formula  space group  case  theory  remark  result  lab value
MoTaN2  P4/mmm  -  DFT (PBE)  -  mean Fermi velocity ⟨vF⟩ 5.913 10⁵ m/s  -
Li4SrP2  R-3m  -  DFT (PBE)  -  atomic volume 18.0 A^3/atom  -
LiMgBi  P4/nmm  -  DFT (PBE)  -  calculated Eg 0.00 eV  LiMgBi (antifluorite type, F-43m): band gap 0.4 eV
ZrNb2CrN4  Cm  -  MACE-MPA-0 (machine-learned potential)  -  atomic volume 10.9 A^3/atom  -
CsKCl2  Cmcm  -  DFT (PBEsol)  without LO-TO splitting  highest phonon wavenumber at q = 0 (without LO–TO splitting) 191 cm⁻¹  -
Bi2S3  -  ultrathin sheet  HSEsol  -  electron affinity χ 4.29 eV  -
Mn3Co3AsP2  P-62m  -  PW91  -  density of states at the Fermi level 0.546 states/eV per atom; spin polarization around the Fermi energy -33.38 %; largest local spin magnetic moment μ_spin 2.810 μB  -
SrCaMn2O6  Fm-3m  -  MACE-MPA-0 (machine-learned potential)  not the ground state  atomic volume 11.3 A^3/atom  -
BaPbHfZrO6  Pmmm  -2% uniaxial strain along [010]  DFT (PBEsol)  -  ΔE vs. the undeformed cell 4.062 meV per atom; stress along the uniaxial loading direction (positive for tension) -4.547 GPa  -
W4S7Se  P3m1  +1.8% shear strain between [1-100] and [0001]  PBE0@PBE  -  calculated Eg 1.85 eV  -
NbN  Fm-3m  -  DFT-LDA  -  N(E) within ~0.2 eV of EF 0.455 states/eV per atom; mean Fermi velocity ⟨vF⟩ 8.689 10⁵ m/s  -
Cd2Be3S4Te  R3m  -  PET-OMat-S (machine-learned potential)  -  lowest q = 0 optical phonon frequency ν_opt (minus sign if imaginary) 29.49 cm⁻¹  -
SrAlGe  P-6m2  -  DFT (PBEsol)  -  N(E) within ~0.2 eV of EF 0.408 states/eV per atom; mean Fermi velocity ⟨vF⟩ 6.001 10⁵ m/s  -
GeSi4C5  I-4  -  MACE-MPA-0 (machine-learned potential)  -  formation energy from the elements -0.14 eV/atom  -
SmLaSb2Te2  P4mm  -  PET-OMat-S (machine-learned potential)  -  bulk modulus B 54 GPa  -
Pt3S2Se4  P3m1  -  r2SCAN+D3(BJ)-ATM  doubtful: it relaxed to a cell whose proportions differ from the given one's by over 8%  formation energy from the elements -0.47 eV/atom  -